Relaxed structures from a DFT study of the etch step (*Si)(*SiH)2Si• + F2(g) → (*Si)(*SiH)2SiF + F(g) (the dangling bond taking F from F2) on Si(110), with one H on each top Si atom

They can include metastable forms, forms that only their symmetry keeps from distorting, and reference structures, such as a clean host or a free molecule. Many lattices were held, and may come from another functional. Learned potentials proposed many of the starting structures, and made any amorphous part.

A slab (2 F, 23 H and 60 Si atoms, net moment 1 μB), relaxed in r2SCAN+rVV10 with the first 24 atoms held:
85
Lattice="11.531 0 0 0 10.8715 0 0 0 27.5" pbc="T T F"
H 0 0.874 6
H 3.844 0.874 6
H 7.687 0.874 6
H 1.922 3.203 6
H 5.766 3.203 6
H 9.609 3.203 6
H 0 6.309 6
H 3.844 6.309 6
H 7.687 6.309 6
H 1.922 8.639 6
H 5.766 8.639 6
H 9.609 8.639 6
Si 0 0 7.214
Si 3.844 0 7.214
Si 7.687 0 7.214
Si 1.922 4.077 7.214
Si 5.766 4.077 7.214
Si 9.609 4.077 7.214
Si 0 5.436 7.214
Si 3.844 5.436 7.214
Si 7.687 5.436 7.214
Si 1.922 9.513 7.214
Si 5.766 9.513 7.214
Si 9.609 9.513 7.214
Si 0.001 1.356 9.127
Si 3.843 1.357 9.131
Si 7.689 1.357 9.131
Si 1.921 2.716 9.126
Si 5.766 2.713 9.115
Si 9.61 2.716 9.126
Si -0.001 6.793 9.128
Si 3.843 6.798 9.126
Si 7.688 6.797 9.126
Si 1.919 8.153 9.127
Si 5.766 8.156 9.128
Si 9.61 8.154 9.127
Si 0.001 -0.001 11.047
Si 1.921 4.076 11.043
Si 5.766 4.09 11.02
Si 9.608 4.077 11.043
Si -0.001 5.436 11.047
Si 3.841 5.436 11.041
Si 7.689 5.436 11.042
Si 1.918 9.505 11.049
Si 5.767 9.515 11.048
Si 9.615 9.506 11.05
Si 3.84 10.866 11.048
Si 7.692 10.867 11.048
Si 5.765 2.664 12.854
Si 0 1.365 12.96
Si 3.84 1.353 12.974
Si 7.691 1.354 12.974
Si 1.927 2.717 12.958
Si 9.605 2.718 12.959
Si 3.852 6.793 12.958
Si 7.677 6.789 12.961
Si 11.528 6.784 12.973
Si 1.919 8.146 12.97
Si 9.607 8.146 12.97
Si 5.766 8.159 12.969
Si 1.928 4.066 14.876
Si 9.603 4.063 14.878
Si -0.001 5.403 14.876
Si 1.916 9.525 14.873
Si 5.765 9.518 14.882
Si 9.61 9.526 14.873
Si 3.843 10.86 14.886
Si 7.685 10.862 14.886
Si 11.529 10.87 14.863
Si 7.786 5.545 14.953
Si 3.737 5.557 14.954
Si 5.759 4.706 15.812
F 5.745 3.103 15.918
H 3.377 6.575 15.992
H 8.136 6.559 15.997
H 0 0.869 16.078
H 3.836 0.861 16.096
H 7.691 0.866 16.094
H 1.932 3.198 16.092
H 9.597 3.194 16.092
H 0.001 6.269 16.094
H 5.765 8.631 16.087
H 1.895 8.67 16.096
H 9.627 8.671 16.097
F 5.77 5.168 17.348
